Simulation summary

AgHgSBr [Pmma, orthorhombic]; HSE; theoretical Eg^dir 2.73 eV
RbLiSe [P4/nmm]; HSE; theoretical Eg^dir 3.44 eV
KBe₂F₅ [P31m, trigonal]; HSE; theoretical Eg^dir 9.32 eV
Rb₂BeCo₂O₄ [P4₂/nnm, tetragonal]; r²SCAN; theoretical Eg^dir 1.62 eV
Be(CN)2 [P-43m]; HSE; theoretical Eg^dir 8.04 eV
MgAu₂Cl₄ [C2/m, monoclinic]; HSE; theoretical Eg^dir 3.49 eV
Sr₂LaTaO₆ [I4/m, tetragonal]; HSE; theoretical Eg^dir 5.35 eV
Cs₂NaLuF₆ [Fm-3m, cubic]; HSE; theoretical Eg^dir 9.03 eV
Ca₂H(BH₄)₃ [Cm, monoclinic]; HSE; theoretical Eg^dir 5.94 eV
FeZrO₃F₂ [C2/c, monoclinic]; r²SCAN; theoretical Eg^dir 1.35 eV
B₃O₃S [P-1, triclinic]; r²SCAN+rVV10; theoretical Eg^dir 2.60 eV
B1 potassium fluoride; r²SCAN0; theoretical Eg^dir 9.49 eV; ρ 2.60 g/cc; energy relative to the most stable decomposition products -636 meV/atom; vs observed: band gap 11.0 eV (rock-salt, approximate), density 2.48 g/cm³ (NaCl type, 293 K)
SCl₈ [P1, triclinic]; HSE06+D3; theoretical Eg^dir 3.48 eV; ρ 1.99 g/cc
potassium telluride [P6₃/mmc, hexagonal]; HSE; theoretical Eg^dir 2.24 eV
Mn₂V₂O₉ [C2/m, monoclinic]; r²SCAN; theoretical Eg^dir 0.85 eV
LiOH [Ama2]; r²SCAN+D4; theoretical Eg^dir 5.39 eV
LaCrS₃ [Pnma, orthorhombic]; HSE; theoretical Eg^dir 1.28 eV
Cs₂GeXeF₆ [I4/mmm, tetragonal]; HSE; theoretical Eg^dir 7.82 eV
Sr₂LuGaO₅ [Ima2, orthorhombic]; HSE; theoretical Eg^dir 3.77 eV
Hg₃AsSeBr [P3, trigonal]; HSE; theoretical Eg^dir 2.51 eV
RbKAuSb [Pmmn]; HSE; theoretical Eg^dir 1.54 eV
SrThF₆ [Cmmm, orthorhombic]; HSE; theoretical Eg^dir 8.92 eV
SiPN [Pnma, orthorhombic]; HSEsol; theoretical Eg^dir 3.12 eV; ρ 2.93 g/cc; energy relative to the most stable decomposition products 138 meV/atom
KNbV2O8 [Pmn21], no spin; r²SCAN+rVV10; theoretical Eg^dir 2.70 eV
bismuth oxysulfide [P-3m1, trigonal]; HSE; theoretical Eg^dir 2.84 eV
Bi₂OClF₃ [P-1, triclinic]; r²SCAN+rVV10; theoretical Eg^dir 4.54 eV
Dy₃CoGaS₇ [P6₃, hexagonal]; r²SCAN (remark: 4f levels left out); theoretical Eg^dir 0.73 eV
LiCo₂BO₄ [I-42m, tetragonal]; HSE; theoretical Eg^dir 4.59 eV
GaSiSe [R-3m, rhombohedral]; HSE; theoretical Eg^dir 1.57 eV
rubidium aluminum molybdate [P-3, trigonal]; r²SCAN; theoretical Eg^dir 4.49 eV
potassium manganese chloride [Pnma, orthorhombic]; r²SCAN+U; theoretical Eg^dir 4.83 eV
Cs3Cl4 [P4/mmm]; GGA-PBE; theoretical Eg^dir 2.59 eV